First-principles data

Crystal  Symmetry  System  Method  Result
trigonal MnBN₂  P3̄m1, trigonal  P = 8 GPa  rev-vdW-DF2  density of electronic states g(E) within roughly 0.2 eV on either side of the Fermi level 0.531 states/eV per atom; spin polarization around the Fermi energy -34.17 %; highest spin moment of any atom 0.321 Bohr magnetons
MnP-type CrP  Pnma  -  PBE  density of electronic states g(E) within roughly 0.2 eV on either side of the Fermi level 0.803 states/eV per atom
hexagonal Pb₂W  P6₂22, hexagonal  -  LDA  density of electronic states g(E) within roughly 0.2 eV on either side of the Fermi level 0.641 states/eV per atom
rhombohedral GaAgOSe  R3m, rhombohedral  -  SCAN  density of electronic states g(E) within roughly 0.2 eV on either side of the Fermi level 0.220 states/eV per atom; average Fermi velocity 4.062 10⁵ m/s